crystal & system & functional & remark & result \\
\hline
CH3NCCH2* → CH3N* + CH2C* on Ru/Si-terminated RuSi(110) with the CsCl structure & - & harmonic transition-state theory on r²SCAN+rVV10//rev-vdW-DF2 & the same calculation in rev-vdW-DF2 missed its lab check on barriers & log10 of the rate constant of the forward reaction in s⁻¹ at 200 °C 3.1; log10 of the rate constant of the forward reaction in s⁻¹ at 300 °C 5.0; log10 of the rate constant of the forward reaction in s⁻¹ at 400 °C 6.3; log10 of the site-normalized backward rate constant in s⁻¹ at unit coverages, 300 °C 0.0; log10 of the reaction probability per gas-surface collision at 300 °C 0.0 \\
reaction Nb(CH3)3Cl2* + Si* → Nb(CH3)3Cl* + SiCl* on Si-terminated NbSi2(10-12) & - & harmonic transition-state theory on rev-vdW-DF2 & this method missed its lab check on barriers; the saddle has no imaginary mode on a rigid slab & lg(kf/s⁻¹) at 200 °C, site-normalised, unit coverages 7.2; lg(kf/s⁻¹) at 300 °C, site-normalised, unit coverages 8.1; lg(kf/s⁻¹) at 400 °C, site-normalised, unit coverages 8.7; log10 of the site-normalized backward rate constant in s⁻¹ at unit coverages, 300 °C 1.8 \\
Mo(OH)* dissociation to MoO* + H* at the (321) surface of molybdenum & - & harmonic transition-state theory on r²SCAN+rVV10//rev-vdW-DF2 & the same calculation in rev-vdW-DF2 missed its lab check on barriers & log10 of the rate constant of the forward reaction in s⁻¹ at 200 °C 3.9; log10 of the rate constant of the forward reaction in s⁻¹ at 300 °C 5.5; log10 of the rate constant of the forward reaction in s⁻¹ at 400 °C 6.7; log10 of the site-normalized backward rate constant in s⁻¹ at unit coverages, 300 °C -6.2 \\
SiIN(C(CH3)(NCH(CH3)2))(CH(CH3)2)* → iPr-amd* + SiI* on the Si-terminated NiSi2(111) surface & iPr-amd: N,N'-diisopropylacetamidinate & harmonic transition-state theory on r²SCAN+rVV10//rev-vdW-DF2 & the same calculation in rev-vdW-DF2 missed its lab check on barriers; the surface itself rearranges; a lower path, on which other bonds change too, may exist & log10 of the rate constant of the forward reaction in s⁻¹ at 200 °C 0.5; log10 of the rate constant of the forward reaction in s⁻¹ at 300 °C 2.7; log10 of the rate constant of the forward reaction in s⁻¹ at 400 °C 4.3; log10 of the site-normalized backward rate constant in s⁻¹ at unit coverages, 300 °C 1.1 \\
elementary step CHC(CF3)O* + O* → CC(CF3)O* + OH* on Rh(111) & - & harmonic transition-state theory on r²SCAN+rVV10//rev-vdW-DF2 & the same calculation in rev-vdW-DF2 missed its lab check on barriers; the slab's lower magnetic state isn't used & lg(kf/s⁻¹) at 200 °C, site-normalised, unit coverages -1.4; lg(kf/s⁻¹) at 300 °C, site-normalised, unit coverages 1.2; lg(kf/s⁻¹) at 400 °C, site-normalised, unit coverages 3.0; log10 of the site-normalized backward rate constant in s⁻¹ at unit coverages, 300 °C 2.4 \\
SiBrI* dissociation to SiI* + Br* over Si-terminated TiSi(210) (lattice constants b < c < a) & - & harmonic transition-state theory on optB88-vdW//rev-vdW-DF2 & the same calculation in rev-vdW-DF2 missed its lab check on barriers & log10 of the rate constant of the forward reaction in s⁻¹ at 200 °C 11.6; log10 of the rate constant of the forward reaction in s⁻¹ at 300 °C 11.8; log10 of the rate constant of the forward reaction in s⁻¹ at 400 °C 12.0; log10 of the site-normalized backward rate constant in s⁻¹ at unit coverages, 300 °C 12.2 \\
reaction step Ta(NH3)F5(ad) → Ta(NH2)(HF)F4(ad) over ε-TaN(10-11) with nitrogen termination & - & harmonic transition-state theory on rev-vdW-DF2 & this method missed its lab check on barriers; the barrier may be far too high, as the path may not begin at the reactant's lowest pose; only an estimate, as no saddle converged & log10 of the rate constant of the forward reaction in s⁻¹ at 200 °C -12.5; log10 of the rate constant of the forward reaction in s⁻¹ at 300 °C -8.0; log10 of the rate constant of the forward reaction in s⁻¹ at 400 °C -4.8; log10 kb(300 °C) in s⁻¹, backward reaction 1.3 \\
the reaction CHCHCH* → C2H2* + CH* on Si-terminated MnP-type RhSi(011) (axes b < a < c) & - & harmonic transition-state theory on rev-vdW-DF2 & this method missed its lab check on barriers & log10 of the rate constant of the forward reaction in s⁻¹ at 200 °C -8.3; log10 of the rate constant of the forward reaction in s⁻¹ at 300 °C -4.6; log10 of the rate constant of the forward reaction in s⁻¹ at 400 °C -2.0; log10 of the site-normalized backward rate constant in s⁻¹ at unit coverages, 300 °C 5.4 \\
the reaction CF3C(O)CCOH* → CF3C(O)CCO* + H* on Ir(211) & - & harmonic transition-state theory on r²SCAN+rVV10//rev-vdW-DF2 & the same calculation in rev-vdW-DF2 missed its lab check on barriers & log10 of the rate constant of the forward reaction in s⁻¹ at 200 °C 5.7; log10 of the rate constant of the forward reaction in s⁻¹ at 300 °C 7.0; log10 of the rate constant of the forward reaction in s⁻¹ at 400 °C 8.0; log10 of the site-normalized backward rate constant in s⁻¹ at unit coverages, 300 °C 1.7; log10 of the reaction probability per gas-surface collision at 300 °C 0.0 \\
SiCl2* → SiCl* + Cl* on Ni/Si-terminated NiSi(111) & - & harmonic transition-state theory on r²SCAN+rVV10//rev-vdW-DF2 & the same calculation in rev-vdW-DF2 missed its lab check on barriers & log10 of the rate constant of the forward reaction in s⁻¹ at 200 °C 8.7; log10 of the rate constant of the forward reaction in s⁻¹ at 300 °C 9.3; log10 of the rate constant of the forward reaction in s⁻¹ at 400 °C 9.8; log10 of the site-normalized backward rate constant in s⁻¹ at unit coverages, 300 °C 0.1; log10 of the reaction probability per gas-surface collision at 300 °C 0.0 \\
the reaction SiH3Br* → SiH2Br* + H* on W(110) & - & harmonic transition-state theory on optB88-vdW//rev-vdW-DF2 & the same calculation in rev-vdW-DF2 missed its lab check on barriers; it probably has a faster way to split & log10 of the rate constant of the forward reaction in s⁻¹ at 200 °C 12.9; log10 of the rate constant of the forward reaction in s⁻¹ at 300 °C 12.9; log10 of the rate constant of the forward reaction in s⁻¹ at 400 °C 12.9; log10 of the site-normalized backward rate constant in s⁻¹ at unit coverages, 300 °C 9.4; log10 of the reaction probability per gas-surface collision at 300 °C 0.0 \\
BH2F* dissociation to BH2* + F* at the (0001) surface of ruthenium & - & harmonic transition-state theory on optB88-vdW//rev-vdW-DF2 & the same calculation in rev-vdW-DF2 missed its lab check on barriers; a bond is so stretched that an adsorbate may be little more than its pieces & log10 of the rate constant of the forward reaction in s⁻¹ at 200 °C -1.9; log10 of the rate constant of the forward reaction in s⁻¹ at 300 °C 0.6; log10 of the rate constant of the forward reaction in s⁻¹ at 400 °C 2.3 \\
breakup of surface-bound SiClI2 into surface-bound SiI2 and Cl fragments on (021)-oriented, Si-terminated C49 TiSi2 (crystal axes chosen so that a < c < b) & - & harmonic transition-state theory on optB88-vdW//rev-vdW-DF2 & the same calculation in rev-vdW-DF2 missed its lab check on barriers; the surface itself rearranges; an adsorbate has partly split; the barrier may be far too high, as the path may not begin at the reactant's lowest pose & log10 of the rate constant of the forward reaction in s⁻¹ at 200 °C 5.4; log10 of the rate constant of the forward reaction in s⁻¹ at 300 °C 6.7; log10 of the rate constant of the forward reaction in s⁻¹ at 400 °C 7.5 \\
the reaction CH3N(CH2)CH3* → CH3N(CH)CH3* + H* on Al/Co-terminated CoAl(110) & - & harmonic transition-state theory on r²SCAN+rVV10//rev-vdW-DF2 & the same calculation in rev-vdW-DF2 missed its lab check on barriers; the slab's lower magnetic state isn't used & log10 of the rate constant of the forward reaction in s⁻¹ at 200 °C 11.4; log10 of the rate constant of the forward reaction in s⁻¹ at 300 °C 11.8; log10 of the rate constant of the forward reaction in s⁻¹ at 400 °C 12.0; log10 of the site-normalized backward rate constant in s⁻¹ at unit coverages, 300 °C 7.8 \\
reaction Al(EtCp)Cl* → AlCl* + (EtCp)* on Al/Ir-terminated IrAl(110) & - & harmonic transition-state theory on optB88-vdW//rev-vdW-DF2 & the same calculation in rev-vdW-DF2 missed its lab check on barriers & log10 of the rate constant of the forward reaction in s⁻¹ at 200 °C 11.0; log10 of the rate constant of the forward reaction in s⁻¹ at 300 °C 11.4; log10 of the rate constant of the forward reaction in s⁻¹ at 400 °C 11.6; log10 of the site-normalized backward rate constant in s⁻¹ at unit coverages, 300 °C 10.7 \\
dissociation of adsorbed Mo(NH)Cl3 into adsorbed Mo(NH)Cl2 and Cl on Mo/N-terminated β-Mo2N(001) & - & harmonic transition-state theory on rev-vdW-DF2 & this method missed its lab check on barriers; the program warned about an electronic state & log10 of the rate constant of the forward reaction in s⁻¹ at 200 °C 8.1; log10 of the rate constant of the forward reaction in s⁻¹ at 300 °C 9.0; log10 of the rate constant of the forward reaction in s⁻¹ at 400 °C 9.6; log10 of the site-normalized backward rate constant in s⁻¹ at unit coverages, 300 °C 9.5 \\
reaction CH3* → CH2* + H* on Al-terminated RuAl(100) precovered with 7.4 CH3 per nm² & 1.07 nm² cell & harmonic transition-state theory on RPBE//rev-vdW-DF2 & the layer rearranges into a higher form than its reference, and a lower one may exist & log10 of the rate constant of the forward reaction in s⁻¹ at 200 °C -2.1; log10 of the rate constant of the forward reaction in s⁻¹ at 300 °C 0.5; log10 of the rate constant of the forward reaction in s⁻¹ at 400 °C 2.4 \\
the reaction SiBr* + H* → HBr* + Si* on Si-terminated TaSi2(10-12) & - & harmonic transition-state theory on optB88-vdW//rev-vdW-DF2 & the same calculation in rev-vdW-DF2 missed its lab check on barriers; the surface itself rearranges; an earlier saddle may be higher & lg(kf/s⁻¹) at 200 °C, site-normalised, unit coverages -4.8; lg(kf/s⁻¹) at 300 °C, site-normalised, unit coverages -1.7; lg(kf/s⁻¹) at 400 °C, site-normalised, unit coverages 0.5; log10 of the site-normalized backward rate constant in s⁻¹ at unit coverages, 300 °C 8.5 \\
AlCl3I* → AlCl3* + I* on the Al-terminated Al3Ta(110) surface & - & harmonic transition-state theory on optB88-vdW//rev-vdW-DF2 & the same calculation in rev-vdW-DF2 missed its lab check on barriers & log10 of the rate constant of the forward reaction in s⁻¹ at 200 °C 6.1; log10 of the rate constant of the forward reaction in s⁻¹ at 300 °C 7.2; log10 of the rate constant of the forward reaction in s⁻¹ at 400 °C 8.0; log10 of the site-normalized backward rate constant in s⁻¹ at unit coverages, 300 °C -0.4 \\
the reaction Al(CH3CH(CH2)CH3)2(acac)* → Al(CH3CH(CH2)CH3)2* + acac* on Al/Sc-terminated Al3Sc(111) & acac: acetylacetonate & harmonic transition-state theory on rev-vdW-DF2 & this method missed its lab check on barriers; DFT didn't follow the whole path & log10 of the rate constant of the forward reaction in s⁻¹ at 200 °C 9.1; log10 of the rate constant of the forward reaction in s⁻¹ at 300 °C 9.9; log10 of the rate constant of the forward reaction in s⁻¹ at 400 °C 10.4; log10 of the site-normalized backward rate constant in s⁻¹ at unit coverages, 300 °C 5.8; log10 of the reaction probability per gas-surface collision at 300 °C 0.0 \\
the reaction CH2CHC(O)CHCHCHC* + O* → CH2CHC(O)CHCCHC* + OH* on Ni(111) & - & harmonic transition-state theory on optB88-vdW//rev-vdW-DF2 & the same calculation in rev-vdW-DF2 missed its lab check on barriers; close to its periodic image, so may depend on the cell's size & lg(kf/s⁻¹) at 200 °C, site-normalised, unit coverages -1.7; lg(kf/s⁻¹) at 300 °C, site-normalised, unit coverages 0.9; lg(kf/s⁻¹) at 400 °C, site-normalised, unit coverages 2.8 \\
the reaction Mo(N(CH3)2)2* + H* → Mo(N(CH3)2)* + HN(CH3)2* on Si-terminated tetragonal MoSi2(112) & - & harmonic transition-state theory on RPBE//rev-vdW-DF2 & - & lg(kf/s⁻¹) at 200 °C, site-normalised, unit coverages -6.2; lg(kf/s⁻¹) at 300 °C, site-normalised, unit coverages -2.9; lg(kf/s⁻¹) at 400 °C, site-normalised, unit coverages -0.5; log10 of the site-normalized backward rate constant in s⁻¹ at unit coverages, 300 °C 1.8 \\
reaction Al(N(CH3)2)Cl2* → Al(N(CH3)2)Cl* + Cl* on Al-terminated θ-CuAl2(001) & - & harmonic transition-state theory on r²SCAN+rVV10//rev-vdW-DF2 & the same calculation in rev-vdW-DF2 missed its lab check on barriers & log10 of the rate constant of the forward reaction in s⁻¹ at 200 °C 7.8; log10 of the rate constant of the forward reaction in s⁻¹ at 300 °C 8.7; log10 of the rate constant of the forward reaction in s⁻¹ at 400 °C 9.3; log10 of the site-normalized backward rate constant in s⁻¹ at unit coverages, 300 °C 9.4; log10 of the reaction probability per gas-surface collision at 300 °C 0.0 \\
CH2NCH(a) → CH2N(a) + CH(a) at the Si-terminated WSi2(112) surface, tetragonal polymorph & - & harmonic transition-state theory on r²SCAN+rVV10//rev-vdW-DF2 & the same calculation in rev-vdW-DF2 missed its lab check on barriers; the barrier may be too low, as DFT didn't follow the whole path & log10 of the rate constant of the forward reaction in s⁻¹ at 200 °C -2.3; log10 of the rate constant of the forward reaction in s⁻¹ at 300 °C 0.4; log10 of the rate constant of the forward reaction in s⁻¹ at 400 °C 2.3 \\
reaction cyclo[CH2CH2CH2CHCH]* → cyclo[CH2CH2CHCHCH]* + H* on Al-terminated γ-TiAl(110) & - & harmonic transition-state theory on rev-vdW-DF2 & this method missed its lab check on barriers & log10 of the rate constant of the forward reaction in s⁻¹ at 200 °C 1.7; log10 of the rate constant of the forward reaction in s⁻¹ at 300 °C 3.5; log10 of the rate constant of the forward reaction in s⁻¹ at 400 °C 4.8; log10 of the site-normalized backward rate constant in s⁻¹ at unit coverages, 300 °C 2.9; log10 of the reaction probability per gas-surface collision at 300 °C -8.3 \\
formation of cyclo[CH(Si)CHCHCHCH]* and H* from cyclo[CH(SiH)CHCHCHCH]* on the CoSi2(110) facet with Co/Si termination & - & harmonic transition-state theory on optB88-vdW//rev-vdW-DF2 & the same calculation in rev-vdW-DF2 missed its lab check on barriers; the saddle has no imaginary mode on a rigid slab & log10 of the rate constant of the forward reaction in s⁻¹ at 200 °C 9.0; log10 of the rate constant of the forward reaction in s⁻¹ at 300 °C 9.9; log10 of the rate constant of the forward reaction in s⁻¹ at 400 °C 10.6; log10 of the site-normalized backward rate constant in s⁻¹ at unit coverages, 300 °C 7.9 \\
reaction Rh(C2H4)2(Cp)* → Rh(C2H4)2* + (Cp)* on Al/Rh-terminated RhAl(110) & - & harmonic transition-state theory on r²SCAN+rVV10//rev-vdW-DF2 & the same calculation in rev-vdW-DF2 missed its lab check on barriers; the saddle is mainly another motion than the bond's breaking & log10 of the rate constant of the forward reaction in s⁻¹ at 200 °C 1.9; log10 of the rate constant of the forward reaction in s⁻¹ at 300 °C 3.7; log10 of the rate constant of the forward reaction in s⁻¹ at 400 °C 5.0; log10 of the site-normalized backward rate constant in s⁻¹ at unit coverages, 300 °C -11.3; log10 of the reaction probability per gas-surface collision at 300 °C -5.6 \\
the reaction CH2C* → CH2* + C* on Pt(111) & - & harmonic transition-state theory on r²SCAN+rVV10//rev-vdW-DF2 & the same calculation in rev-vdW-DF2 missed its lab check on barriers & log10 of the rate constant of the forward reaction in s⁻¹ at 200 °C -8.3; log10 of the rate constant of the forward reaction in s⁻¹ at 300 °C -4.5; log10 of the rate constant of the forward reaction in s⁻¹ at 400 °C -1.9; log10 of the site-normalized backward rate constant in s⁻¹ at unit coverages, 300 °C -0.3 \\
surface reaction CH3CHCHCH* → CH3CCHCH* + H* on the Si-terminated PtSi(011) surface (axes b < a < c) & - & harmonic transition-state theory on RPBE//rev-vdW-DF2 & the barrier may be too low, as DFT didn't follow the whole path & log10 of the rate constant of the forward reaction in s⁻¹ at 200 °C -2.5; log10 of the rate constant of the forward reaction in s⁻¹ at 300 °C 0.2; log10 of the rate constant of the forward reaction in s⁻¹ at 400 °C 2.1; log10 of the site-normalized backward rate constant in s⁻¹ at unit coverages, 300 °C 1.1 \\
CH3CH(CH3)NCHCHNC(CH2)CH3* → CH3CH(CH3)NCHCHNC(CH)CH3* + H* on Al/Ni-terminated NiAl(110) & - & harmonic transition-state theory on r²SCAN+rVV10//rev-vdW-DF2 & the same calculation in rev-vdW-DF2 missed its lab check on barriers & log10 of the rate constant of the forward reaction in s⁻¹ at 200 °C 8.5; log10 of the rate constant of the forward reaction in s⁻¹ at 300 °C 9.3; log10 of the rate constant of the forward reaction in s⁻¹ at 400 °C 9.9; log10 of the site-normalized backward rate constant in s⁻¹ at unit coverages, 300 °C 7.8; log10 of the reaction probability per gas-surface collision at 300 °C 0.0 \\
CH3C(CH3)NC(CH3)N* → CH3C(CH3)N* + CH3CN* on Co/Si-terminated CoSi(100) & - & harmonic transition-state theory on RPBE//rev-vdW-DF2 & - & log10 of the rate constant of the forward reaction in s⁻¹ at 200 °C 4.8; log10 of the rate constant of the forward reaction in s⁻¹ at 300 °C 6.2; log10 of the rate constant of the forward reaction in s⁻¹ at 400 °C 7.2; log10 of the site-normalized backward rate constant in s⁻¹ at unit coverages, 300 °C -0.7 \\
Ir(CH2CHCH2)(CO)3* decomposition to Ir(CO)3* + CH2CHCH2* on an Si-terminated IrSi(011) slab with axes labelled so that b < a < c & - & harmonic transition-state theory on optB88-vdW//rev-vdW-DF2 & the same calculation in rev-vdW-DF2 missed its lab check on barriers & log10 of the rate constant of the forward reaction in s⁻¹ at 200 °C 11.4; log10 of the rate constant of the forward reaction in s⁻¹ at 300 °C 11.8; log10 of the rate constant of the forward reaction in s⁻¹ at 400 °C 12.1; log10 of the site-normalized backward rate constant in s⁻¹ at unit coverages, 300 °C 3.9; log10 of the reaction probability per gas-surface collision at 300 °C 0.0 \\